Computed values

harmonic transition-state theory on rev-vdW-DF2 gives the CH2CH* fragmentation step giving CH2* + CH* on an Al3Sc(111) slab with an Al/Sc mixed termination (remark: this method missed its lab check on barriers) a log10 of the forward rate constant in s⁻¹ (200 °C) of 3.4, a log10 of the forward rate constant in s⁻¹ (300 °C) of 5.1, a log10 of the forward rate constant in s⁻¹ (400 °C) of 6.3 and a log10 of the backward rate constant in s⁻¹ (300 °C, per site at unit coverages) of 1.9.
RPBE//rev-vdW-DF2 predicts that the reaction of adsorbed AlH(CH3)2 with adsorbed TiCl4 to give adsorbed AlH(CH3)2Cl and adsorbed TiCl3 on Al-terminated γ-TiAl(110) (remark: this method puts whole depositions too far uphill; a bond is so stretched that an adsorbate may be little more than its pieces; may include the slab's own magnetism) has a reaction energy (each species adsorbed separately) of 0.27 eV.
ωB97X-D3(BJ) gives gaseous Ag(PF3)⁻ (singlet, anion of: (trifluorophosphine)silver) a Ag-P distance of 2.927 Å.
r2SCAN-D4//ωB97X-D3(BJ) predicts that the gas-phase dissociative ionization e⁻ + WCl5(NCMe) → WCl4(NCMe)⁺ + Cl + 2 e⁻ (NCMe: acetonitrile) (remark: not checked against measurements) has a thermochemical threshold energy at 0 K of 9.95 eV.